Computed values

* AlB8Sc3 (space group P6/mmm): SCAN (remark: doubtful: it includes the strain energy of another functional's geometry) enthalpy of mixing ΔH_mix from the P6/mmm end members ScB2 and AlB2 -14.77 meV/atom